Simulation summary

| formula | functional | remark | nearest-neighbour distance to Rh at the saddle point for the most facile hop [Å] | height h at the TS of the most favorable hop, above the top atom of the clean surface [Å] | q_Bader at the saddle point of the easiest hop [e] | unsigned Hirshfeld spin moment of the adatom in the transition state for the easiest hop [Bohr magnetons] |
|---|---|---|---|---|---|---|
| isolated Cr adatom on Rh(100) | r2SCAN+rVV10 | the program warned about an electronic state; functionals disagree on its spin | 2.41 | 1.96 | 0.68 | 4.16 |